Computed values

crystal, case, method, remark, energy of mixing from ZrSe2 and ZrS2 as such sheets [meV/atom]
Zr3Se2S4, two-dimensional structure, GGA-PBE, doubtful: it includes the strain energy of another functional's geometry, -1.208